Calculated properties

O vacancy binding two H atoms in amorphous In-Zn-O (In:Zn = 1:2) / HSE06 (remark: a learned potential made the glass; not checked against measurements) / standard deviation over sites of the lowest single-hop barrier (charge 0, H moves among the metals): 0.33 eV
a free-standing (112) film of 5 cation layers cut from tetragonal (P42/nmc) HfO2, indexed on a 3.6 × 3.6 × 5.2 Å cell, bare, held to its symmetry / r2SCAN+rVV10 (remark: this method missed its lab check; keeps its phase only while its symmetry is held) / change from the bulk in the spacing between cation layers 1 and 2 (counted from the surface, mean of both faces): -19.6 % / change from the bulk in the spacing between cation layers 2 and 3 (counted from the surface, mean of both faces): 7.2 %
a-Si$_3$N$_4$ surface bearing 4.3 NH$_2$ groups and 4.3 NH groups per nm², H2 adsorbed on a full inhibitor layer of benzotriazole (bound by benzotriazole + NH2* → C6H4N3* + NH3; 3.4 per nm²), 1.16 nm² cell, gas at 10 Pa / transition-state theory on r2SCAN+rVV10 (remark: this method missed its lab check on layers' densities and losses; one patch of a glass that a learned potential made; the slab has a lower form) / log10 of the equilibrium fractional coverage by the intact molecule, ignoring reactions (250 °C): -7.3
perovskite-type SrTiO$_3$, (111) film at 0% biaxial strain, space group R3c, pseudocubic axes a ≤ b ≤ c, single domain at 0 K and fixed strain / r2SCAN+rVV10 with PBEsol's Born charges and ε∞ (remark: this method missed its lab check; functionals disagree on whether it's polar; seems to include a switch that may be irreversible; the cell is polar, so this may be a frozen ferroelectric's response; its symmetry isn't settled; omits the quantum motion that keeps real SrTiO3 non-polar) / permittivity between fields of ±1 MV/cm (normal to the film): 302 / polarization induced by 1 MV/cm (normal to the film, in the stiffer sense): 12.69 μC/cm² / energy density stored at 1 MV/cm (normal to the film, in the stiffer sense): 5.09 J/cm³
Ni(EtCp)2 adsorbed on Si-terminated NiSi2(111) / detailed balance with unit sticking on r2SCAN+rVV10//rev-vdW-DF2 (remark: the same calculation in rev-vdW-DF2 missed its lab check on binding energies) / log10 of the desorption rate constant in s⁻¹ (200 °C): 5.4 / log10 of the desorption rate constant in s⁻¹ (300 °C): 8.0 / log10 of the desorption rate constant in s⁻¹ (400 °C): 9.7
an isolated pair of neutral Tc and In atoms, lowest electronic state found, relative to the separate atoms / scalar-relativistic PBE0 (remark: not checked against measurements) / interaction energy (0.35 Å apart): 8331.7 eV / interaction energy (0.4 Å apart): 5710.0 eV / interaction energy (0.45 Å apart): 4083.2 eV / interaction energy (0.5 Å apart): 3024.8 eV / interaction energy (0.6 Å apart): 1733.5 eV / interaction energy (0.7 Å apart): 1003.6 eV
otherwise hydrogen-terminated Si(110) surface, reaction AsH3(g) → AsH2* + H* (dissociative adsorption) at two bonded surface atoms (bare Si and bare Si), 1.25 nm² cell / HSE06-D3(BJ)//r2SCAN+rVV10 with a CCSD(T) cluster correction (remark: not checked against measurements) / adsorption energy before reaction (negative if bound): -0.83 eV / reaction energy (from the separated reactants to the product): -2.62 eV
low-density non-crystalline InGaZnO$_4$ (mass density 5.24 g/cm³), O atom (neighbours Ga at 1.84 Å (which has 4 O), Ga at 1.89 Å (3 O), Zn at 1.99 Å (4 O); 2.87 Å from the defect) at an O vacancy (charge +1; the missing O was bonded to 2 Ga and 1 Zn; nearest metals Ga at 1.7 Å, Ga at 1.8 Å, Zn at 3.3 Å, Ga at 3.9 Å and In at 3.9 Å) / r²SCAN (remark: a learned potential made the glass; this form is never the stable one in HSE06) / net s spin on the atom (in its PAW sphere): 0.008 electrons / net p spin on the atom (in its PAW sphere): 0.041 electrons